Calculated properties

Q: What does spin-polarised G0W0 from r²SCAN (with PBEsol+U's spin-orbit coupling added) give for tetragonal FePO4 (space group I-4) (start: r²SCAN)?
A: The r2SCAN+G0W0 band gap with SOC is 5.08 eV, the splitting between majority- and minority-spin CBMs in r²SCAN-based G0W0 with spin-orbit interaction is 0.00 eV and the position of the lowest empty d state relative to the CBM from r²SCAN-based G₀W₀ with spin-orbit coupling is 0.00 eV.

Q: What does spin-polarised G0W0 from r²SCAN (with PBEsol+U's spin-orbit coupling added) give for rhombohedral Mn2CoNiO6 (space group R3) (start: r²SCAN)?
A: The r2SCAN+G0W0 band gap with SOC is 1.57 eV, the splitting between majority- and minority-spin CBMs in r²SCAN-based G0W0 with spin-orbit interaction is 0.22 eV and the position of the lowest empty d state relative to the CBM from r²SCAN-based G₀W₀ with spin-orbit coupling is 0.00 eV.

Task: estimate the spin-polarised G0W0 from r²SCAN (with PBE+U's spin-orbit coupling added) result for cubic CrNiKF6 (space group F-43m) (start: r²SCAN).
Answer: r2SCAN+G0W0 band gap with SOC 5.81 eV, splitting between majority- and minority-spin CBMs in r²SCAN-based G0W0 with spin-orbit interaction 0.76 eV and position of the lowest empty d state relative to the CBM from r²SCAN-based G₀W₀ with spin-orbit coupling 0.00 eV

Task: estimate the spin-polarised G0W0 from r²SCAN (with PBEsol+U's spin-orbit coupling added) result for tetragonal spinel Cr2FeO4 (start: r²SCAN).
Answer: r2SCAN+G0W0 band gap with SOC 1.53 eV, splitting between majority- and minority-spin CBMs in r²SCAN-based G0W0 with spin-orbit interaction 0.04 eV and position of the lowest empty d state relative to the CBM from r²SCAN-based G₀W₀ with spin-orbit coupling 0.00 eV

Q: What does spin-polarised G0W0 from r²SCAN (with PBE+U's spin-orbit coupling added) give for rhombohedral MnCoO3 (space group R-3) (start: r²SCAN)?
A: The r2SCAN+G0W0 band gap with SOC is 1.17 eV, the splitting between majority- and minority-spin CBMs in r²SCAN-based G0W0 with spin-orbit interaction is 0.33 eV and the position of the lowest empty d state relative to the CBM from r²SCAN-based G₀W₀ with spin-orbit coupling is 0.00 eV.

Task: estimate the spin-polarised G0W0 from r²SCAN (with PBE+U's spin-orbit coupling added) result for Sr2MnO4 (space group I4/mmm) (start: r²SCAN).
Answer: r2SCAN+G0W0 band gap with SOC 2.56 eV, splitting between majority- and minority-spin CBMs in r²SCAN-based G0W0 with spin-orbit interaction 0.00 eV and position of the lowest empty d state relative to the CBM from r²SCAN-based G₀W₀ with spin-orbit coupling 0.00 eV

Task: estimate the spin-polarised G0W0 from r²SCAN (with PBEsol+U's spin-orbit coupling added) result for SrMnO3 (space group Pm-3m) (start: r²SCAN).
Answer: r2SCAN+G0W0 band gap with SOC 2.14 eV, splitting between majority- and minority-spin CBMs in r²SCAN-based G0W0 with spin-orbit interaction 0.00 eV and position of the lowest empty d state relative to the CBM from r²SCAN-based G₀W₀ with spin-orbit coupling 0.00 eV

Q: What does spin-polarised G0W0 from r²SCAN (with PBE+U's spin-orbit coupling added) give for tetragonal CrSbO4 (space group I41md) (start: r²SCAN)?
A: The r2SCAN+G0W0 band gap with SOC is 2.23 eV, the splitting between majority- and minority-spin CBMs in r²SCAN-based G0W0 with spin-orbit interaction is 0.00 eV and the position of the lowest empty d state relative to the CBM from r²SCAN-based G₀W₀ with spin-orbit coupling is 1.33 eV.